CuAl2-type chromium diantimonide, spins alternating (100) planes by MS2 (remark: doubtful: it includes the strain energy of another functional's geometry) → energy relative to the FM-initialized state 69.92 meV per Cr atom
fcc silver by GFN1-xTB (tight binding) → Voigt–Reuss–Hill shear modulus 21.12 GPa, E_Hill 59.66 GPa, stiffness matrix element C11 131.0 GPa, stiffness matrix element C12 104.4 GPa, stiffness matrix element C44 28.80 GPa; vs experiment: shear modulus 28 GPa (single crystal), Young's modulus 83 GPa (fcc), C11 124 GPa (single crystal, 300 K), C12 93.4 GPa (single crystal, 293 K), C44 44.3 GPa (single crystal, 293 K, ultrasonic)